[r2SCAN] interstitial Br at the GaP/Si(001) interface, 1.69×10¹⁴/cm²: ΔE_seg (bulk Si → interface) = -0.28 eV